{"compound": "scandium vanadate", "space_group": "C2/c", "system": "In substitutional on vanadium, 1/4 substitution", "method": "DFT-LDA", "total spin moment per cell [μB]": 2, "max. atomic spin moment ms [μB]": 0.642}